orthorhombic SrFe2O4 (Pnma); HSE06, on the structure from r²SCAN+U, of the electrons alone, at long wavelengths; RI 2.256; double refraction 0.083